DFT results

With r2SCAN, we obtain for an O atom (bonded to 3 In and 1 Ga; 3.56 Å from the defect) at an O vacancy holding one H (charge +1; as H on metal; the missing O was bonded to 2 In and 1 Ga; nearest metals Ga at 1.9 Å, In at 2.3 Å, In at 2.6 Å, Zn at 2.8 Å and In at 3.1 Å) in amorphous InGaZnO4 (cooled at 270 K/ps) (remark: not checked against measurements; a learned potential made the glass; without the cell's charged background, about 0.2 eV higher per unit of positive charge; with the core hole its sign may differ) an initial-state O 1s binding-energy shift (relative to its element's mean in the defect-free film) of 0.56 eV and an initial-state O 1s binding-energy shift (relative to the same atom without the defect) of 0.16 eV.
With r2SCAN, we obtain for an O atom (bonded to 2 In and 2 Zn; 2.83 Å from the defect) at an O vacancy holding one H (charge +1; as H on metal; the missing O was bonded to 1 In, 1 Ga and 1 Zn; nearest metals Zn at 1.8 Å, In at 2.2 Å, Ga at 2.7 Å, Zn at 3.3 Å and Zn at 3.7 Å) in amorphous multicomponent oxide with In, Ga and Zn cations in a mole ratio of 1:3:2 (remark: not checked against measurements; a learned potential made the glass; without the cell's charged background, about 0.2 eV higher per unit of positive charge; with the core hole its sign may differ) an initial-state O 1s binding-energy shift (relative to its element's mean in the defect-free film) of 0.34 eV and an initial-state O 1s binding-energy shift (relative to the same atom without the defect) of 0.17 eV.